r2SCAN with half a core hole gives an O atom (neighbours Zn at 1.97 Å (which has 4 O), Zn at 2.05 Å (4 O), Zn at 2.06 Å (5 O), In at 2.09 Å (5 O)) in amorphous InGaZnO₄ (sample 1, generated by quenching, no defect introduced, smeared by 1 eV, energy axis anchored to the peak position measured for ZnO) (remark: not checked against measurements; a learned potential made the glass) an O K-edge absorption cross section at the 1st of 3 peaks of 1.19 Mb, a σ_peak (O K-edge, 2nd of 3 peaks) of 1.14 Mb and a photoabsorption cross-section σ at the 3rd of 3 O K-edge peaks of 0.52 Mb.